DFT results

## ordered Ti0.5Zr0.5, (100) thin film, about 8 Å thick ({11-20} on the underlying hexagonal axes)
WC results
density of states within about 0.2 eV of the Fermi level: 1.313 states/eV per atom

## Hg3S2Te [P3m1], neutral sulfur-on-tellurium antisite defect (S_{Te}), 24-atom cell
PBEsol results
mean outward shift of the defect site's first shell of neighbours: -0.192 Å
largest shift of a host atom: 0.261 Å

## GeSb2SeTe3 [R3m]
LDA results
theoretical band gap: 0.2 eV

## MoSTe [R3m], ultrathin sheet, 1 layer
HSE06 results
remark: doubtful
electron affinity: 4.7 eV

## Hf2ZrCN2 [Imm2], neutral nitrogen-on-carbon antisite defect (N_{C}), 30-atom cell
PBE results
mean outward shift of the defect site's first shell of neighbours: 0.016 Å
largest shift of a host atom: 0.022 Å

## CaMg3H8 [Immm]
HSEsol results
theoretical widest gap near the Fermi level: 3.669 eV
theoretical gap between filled and empty levels: 3.669 eV

## CdHgTe2 [P3m1], (11-20) surface, 9.2 Å film
PET-MAD-S 1.6 (machine-learned potential) results
surface energy: 0.2 J/m2

## ordered Cd0.5Zn0.5Te [P1]
r²SCAN results
lattice constant a: 4.460 Å
lattice constant b: 7.741 Å
lattice constant c: 7.792 Å

## (001) LiGaO2 surface [I4_1/amd], 6.4 Å film
PBEsol results
ionization potential: 5.7 eV

## Na3PSe4 [P-421c], (100) surface, 7.4 Å film
PBE results
mean distance to the nearest neighbour: 2.496 Å
distance between the film's outermost nuclei: 7.702 Å
shortest distance between two atoms: 2.212 Å

## full-Heusler FeCo2Ge, neutral cobalt-on-germanium antisite defect (Co_{Ge}), 32-atom cell, from the pure elements
PBEsol results
formation energy: 0.6 eV

## MoAl12 [Im-3], neutral aluminum vacancy (V_{Al}), 26-atom cell, Mo-rich
PBEsol results
formation energy: 1.6 eV

## Ge2PbC3 [P3m1], aluminum-for-lead substitution (Al_{Pb}), 1 in 4
optB86b-vdW results
density of states within about 0.4 eV of the Fermi level: 0.213 states/eV per atom

## Li4Pt4ZnGa7 [Amm2], middle pair
PBE results
remark: doubtful
density of states within about 0.4 eV of the Fermi level: 0.247 states/eV per atom

## ordered In0.5Al0.5P0.5As0.5 [R3m], neutral indium-on-phosphorus antisite defect (In_{P}), 28-atom cell, from the pure elements
PBEsol results
formation energy: 3.2 eV

## (110) IrNiSi2 surface [Pmm2], 4.5 Å film
RPBE results
density of states within about 0.2 eV of the Fermi level: 0.546 states/eV per atom